{"compound": "α-cristobalite SiO2(101) surface with a single-silanol density of 4.9 nm⁻²", "system": "reaction O-Hf(C5H5)(NMe2)2* + N2H4 → O-Hf(C5H5)(NMe2)(NHNH2)* + HNMe2 (co-reactant's ligand exchange; following O-H* + HfCp(NMe2)3 → O-Hf(C5H5)(NMe2)2* + HNMe2; the grafted Hf is bonded to one O of the surface), surface cell area 1.63 nm²", "method": "RPBE//r2SCAN+rVV10", "remark": "r2SCAN+rVV10 missed its lab check on barriers; a lower path may exist", "surface reaction barrier from the adsorbed reactant, E_act [eV]": 1.55, "relative energy of the transition state (zero = separated reactants) [eV]": 1.23, "ΔE‡_rev (adsorbed products) [eV]": 0.92}
{"compound": "H-Ge(111) surface with each top Ge atom singly terminated", "system": "etch step (*Ge)SiCl3 + HCl(g) → *GeH + SiCl4(g) (HCl breaking the last Si-Ge back bond), 1.25 nm² supercell", "method": "rev-vdW-DF2//r2SCAN+rVV10", "remark": "r2SCAN+rVV10 missed its lab check on barriers", "E(TS) − E(adsorbed reactants) [eV]": 1.78, "transition state energy E_TS referenced to the free reactants [eV]": 1.59, "ΔE‡_rev (adsorbed products → TS) [eV]": 2.05, "effective activation energy E_a,eff (largest rise from any state to any subsequent state, desorption included) [eV]": 1.78}